We ran r²SCAN+rVV10 on HfO2 in the antipolar Pbca structure, dual-substituted on the cation sublattice with 3.12% Sr and 6.25% Ta (no applied stress, one SQS realization with cell contents Hf29Ta2SrO64) and found that its effective coordination of Ta atoms is 6.7, its mean bond length at Ta sites is 2.049 Å, its effective coordination of Hf atoms is 6.8, its mean bond length at Hf sites is 2.134 Å, its effective coordination of Sr atoms is 6.9 and its mean bond length at Sr sites is 2.379 Å.